Computed values

- Sn6CuAg5 (R-3): AM05 (remark: doubtful: it includes the strain energy of another functional's geometry) E_mix (ref. SnCu and SnAg, both P63/mmc) 8.953 meV atom⁻¹